## CdKSb [#129]
HSE06 hybrid DFT results
calculated E$_g$ (direct): 0.37 eV

## CeLi$_2$I$_6$ [#162]
r²SCAN+rVV10 results
density: 4.70 g/cm³
formation energy with respect to competing phases: 16 meV per atom
atomisation energy per atom: 3.14 eV per atom